Task: estimate the HISS result for Cl on O's site in amorphous Ga-Zn oxide (Ga:Zn = 1:1) (at an O site originally bonded to Ga at 1.83 Å, Ga at 1.88 Å, Zn at 1.99 Å) (remark: a learned potential made the glass; not checked against measurements; one site in one model; one of its charges may have a lower form; includes a lasting rearrangement of the glass).
Answer: transition level (+/-) below Ec 0.17 eV